Calculated properties

| crystal | space group | theory | rms displacement along one axis at 298 K (Er) [Å] | rms displacement along one axis at 298 K (Be) [Å] | rms displacement along one axis at 298 K (Ge) [Å] | rms displacement along one axis at 298 K (O) [Å] |
|---|---|---|---|---|---|---|
| Er2Be2GeO7 | P-421m | DFT-r2SCAN | 0.065 | 0.070 | 0.057 | 0.074 |